We ran hybrid DFT (HSE06) on the (110) SnZn$_{2}$GeN$_{4}$ surface (Pmn2$_{1}$) (terminated by GeN over ZnN, from the bulk band edges) and found that its VBM depth below vacuum is 6.14 eV.
When the (001) Al$_{3}$Mn surface (I4/mmm) (terminated by 2 Al over MnAl) is calculated with DFT (r2SCAN), the vacuum work function is 4.48 eV.